At the SCAN level, ordered Hf0.5Zr0.5TaSi2 (Pmm2, #25) (+3% (001) biaxial strain) shows a near-Fermi-level density of states (DOS, window half-width ≈ 0.2 eV) of 0.359 states/eV per atom. According to GFN1-xTB (tight binding), ordered Ga0.8Al0.2P0.2As0.8 (R3m, #160) (-1% (0001) biaxial strain) has a V/N of 22.9 A^3/atom.